Calculations on a Lu atom occupying a Hf lattice site in monoclinic HfO₂ (P2₁/c, no. 14) (+1 charge state, S = 1, near-C1 symmetry) with PBEsol on HSE06 geometries (remark: a lower, rearranged state exists) yield a total spin population on the Hf atoms of -0.07 electrons, a total spin population on the Lu atoms of 0.03 electrons and a total spin population on the O atoms of 2.04 electrons.